First-principles data

Compound  Symmetry  Theory  Result
tetragonal YSc₂AlN₄  I-4m2, #119  DFT (r2SCAN)  m_h* (harmonic average over directions) 0.371 mₑ
GeSiO4  P63mc  DFT (PBE)  formation energy per atom -2.14 eV per atom